Calculated properties

crystal, system, theory, remark, V(host + one As atom) − V(host) [Å^3]
monoclinic wolframite scandium orthoniobate, As interstitial, DFT (r2SCAN), with one Nb atom pushed out of its site, 23.0